Calculated properties

1. InSb (C2/m): r²SCAN with spin-orbit coupling E$_{inv}$ (r2SCAN, negative for inverted bands) -0.55 eV
2. Cu2ZnSnO4 (C2/c): r²SCAN+rVV10 formation energy -1.30 eV per atom
3. ZrNbSi$_2$ (Pmn2$_1$): r2SCAN ρ 6.07 g/cm^3, formation energy ΔE$_{cp}$ relative to the most competing phases 81 meV/atom, crystal binding energy relative to isolated atoms 6.15 eV per atom, density of states at the Fermi energy 0.43 per eV per atom
4. Tl$_3$HgNi$_4$O$_{14}$ (R$\bar{3}$m): r2SCAN ρ 9.03 g/cm^3, formation energy ΔE$_{cp}$ relative to the most competing phases 40 meV/atom, crystal binding energy relative to isolated atoms 3.72 eV per atom
5. Co2Si3 (P-3m1), (11-20) surface, no spin: r2SCAN vacuum work function 4.95 eV
6. Be$_2$SbO$_3$F (R3): diffusion Monte Carlo on cohesion (with LDA's fixed nodes) E$_{coh}$ (DMC) 5.16 eV per atom
7. BaCu$_4$O$_5$ (P4/m): r2SCAN ρ 5.27 g/cm^3, formation energy ΔE$_{cp}$ relative to the most competing phases 37 meV/atom, crystal binding energy relative to isolated atoms 4.35 eV per atom
8. Mg$_3$NiFe$_2$Sc$_2$Mo$_4$O$_{16}$ (P2/m): r²SCAN+U bulk modulus B 168 GPa
9. NiMnTe (F$\bar{4}$3m): r2SCAN (remark: the magnetic order is undecided) maximum local magnetic moment 4.12 Bohr magnetons, μ$_{0M}$ 1.08 T, absolute value of the spin polarization at E$_F$ 63 %, ferromagnetic stabilization energy relative to the lowest competing magnetic order 1.6 meV per magnetic atom
10. Ga$_3$WN$_5$ (Cmc2$_1$): r2SCAN magnetic moment 0.00 μB/atom
11. K4CuSb3 (I212121): r2SCAN ρ 3.36 g/cm^3, crystal binding energy relative to isolated atoms 2.32 eV per atom
12. Tutton's salt Rb$_2$Ni(SO$_4$)$_2$·6H$_2$O: HSE06 calculated smallest direct band-gap energy E$_g$,dir 6.55 eV
13. MnCu7Al2Si2 (P2/c), (210) surface: r2SCAN vacuum work function 4.37 eV
14. BaCa2MnPHF4 (R3m): r2SCAN calculated VBM–CBM gap 1.24 eV
15. Ag$_2$NbO$_3$ (R$\bar{3}$): r²SCAN+rVV10 magnetic moment 0.00 μB/atom
16. Mn2Pd (Immm): r2SCAN formation energy -0.35 eV per atom
17. PtCu$_{22}$Au$_4$ (F$\bar{4}$3m): r2SCAN formation energy -0.01 eV per atom
18. LaNbO (P$\bar{1}$): r2SCAN formation energy -1.97 eV per atom
19. BiPtRhIrO$_6$ (P2/m): r2SCAN calculated VBM–CBM gap 0.00 eV
20. YCoGe$_2$ (1 3 1) surface (Cmcm), spin-restricted: r2SCAN surface formation energy 1.22 J/m^2
21. Mn5Fe3C4 (Amm2): r2SCAN ρ 7.00 g/cm^3, formation energy ΔE$_{cp}$ relative to the most competing phases 285 meV/atom, crystal binding energy relative to isolated atoms 4.81 eV per atom, density of states at the Fermi energy 0.36 per eV per atom
22. Ni$_6$O$_5$F$_2$ (R$\bar{3}$m), transition: Néel: HSE06 fit to orders, Monte Carlo (remark: from a model that lacks a coupling along its rows) Néel temperature from HSE06 energy mapping 276 K
23. Cu4O (P63/mmc): r2SCAN (remark: the magnetic order is undecided) maximum local magnetic moment 0.26 Bohr magnetons, μ$_{0M}$ 0.00 T, absolute value of the spin polarization at E$_F$ 0.00 %, ferromagnetic stabilization energy relative to the lowest competing magnetic order -1 meV per magnetic atom
24. BaV$_3$(PO$_4$)$_2$F$_2$ (C2): r²SCAN+U maximum local magnetic moment 2.09 Bohr magnetons, μ$_{0M}$ 0.00 T, ferromagnetic stabilization energy relative to the lowest competing magnetic order -296.6 meV per magnetic atom
25. Cr$_3$SnS$_8$ (R$\bar{3}$m): r2SCAN magnetic polarization (J = μ_0M) from r2SCAN 0.31 T
26. ScHf(CN2)2N (P-1): HSE06+D3 magnetic moment 0.00 μB/atom
27. BiICl2 (Cmcm), (021) surface: r²SCAN+rVV10 surface formation energy 0.24 J/m^2
28. Pt$_2$CrTiO$_6$ (C2/m): r²SCAN+U formation energy -1.84 eV per atom
29. CsFeMoO$_5$ (P2$_1$): HSE06 calculated VBM–CBM gap 4.19 eV
30. MnFeHfN$_3$ (R3m): r2SCAN magnetic moment 0.00 μB/atom
31. NaGaCr$_2$O$_4$ (P$\bar{3}$m1): r²SCAN+U ρ 5.04 g/cm^3, formation energy ΔE$_{cp}$ relative to the most competing phases 56 meV/atom, density of states at the Fermi energy 0.03 per eV per atom
32. CaCu$_4$O$_3$ (Pmma): r2SCAN formation energy -1.16 eV per atom